Simulation summary

monoclinic calcium selenite (P2_1/c), In-for-Se substitution, 1-in-8 replacement by DFT (PBEsol) -> total spin moment ms of the cell 1 μ_B, highest spin moment of any atom 0.314 μ_B
cubic Mn-Co-Al compound Mn2CoAl (F-43m), vanadium-for-Mn substitution (next to 4 Co and 4 Mn), 1-in-16 replacement by DFT (PBEsol) (remark: doubtful) -> total spin moment ms of the cell 14.01 μ_B, highest spin moment of any atom 2.393 μ_B